crystal & symmetry & method & elastic constant C11 [GPa] & elastic constant C12 [GPa] & elastic constant C13 [GPa] & elastic constant C33 [GPa] & elastic constant C44 [GPa] \\
\hline
potassium tribromide & #166 & LDA & 9.86 & 11.41 & 12.71 & 29.67 & -0.12 \\